First-principles data

## rock-salt CdS [Fm-3m]
PBEsol results
remark: doubtful: it includes the strain energy of another functional's geometry
energy relative to zinc blende: 79.64 meV/atom

## BP [P-6m2]
PET-OMAD-S (machine-learned potential) results
energy relative to zinc blende: 1292 meV/atom

## wurtzite zinc selenide [#186]
SevenNet-l3i5 (machine-learned potential) results
energy relative to zinc blende: 9.04 meV/atom

## rocksalt gallium phosphide [#225]
LDA results
remark: doubtful: it includes the strain energy of another functional's geometry
energy relative to zinc blende: 347.9 meV/atom

## wurtzite AlAs [P63mc]
PBE results
remark: doubtful: it includes the strain energy of another functional's geometry
energy relative to zinc blende: 5.66 meV/atom

## 4H-SiC [P63mc], started as P63mc (form 1)
PET-OMAD-S (machine-learned potential) results
energy relative to zinc blende: 2.40 meV/atom

## ZnO [P42/mnm]
PBE+D3(BJ) results
energy relative to zinc blende: 27.35 meV/atom

## wurtzite BeS [P63mc]
PBE results
energy relative to zinc blende: 6.30 meV/atom

## rocksalt indium nitride [#225], initial space group Cmcm
PET-OMAD-S (machine-learned potential) results
energy relative to zinc blende: 154.4 meV/atom

## wurtzite aluminum antimonide
LDA results
remark: doubtful: it includes the strain energy of another functional's geometry
energy relative to zinc blende: 7.05 meV/atom

## zinc telluride [#181]
PW91 results
remark: doubtful: it includes the strain energy of another functional's geometry
energy relative to zinc blende: 142.3 meV/atom

## AlP [P63/mmc]
SevenNet-l3i5 (machine-learned potential) results
remark: doubtful: it relaxed to a cell whose proportions differ from the given one's by over 8%
energy relative to zinc blende: 242.1 meV/atom

## NiAs-type beryllium selenide
PBE results
remark: doubtful: it includes the strain energy of another functional's geometry
energy relative to zinc blende: 500.2 meV/atom

## aluminum nitride [#187]
MACE-MPA-0 (machine-learned potential) results
energy relative to zinc blende: 740.0 meV/atom

## InP [P63/mmc]
GFN1-xTB (tight binding) results
energy relative to zinc blende: 109.8 meV/atom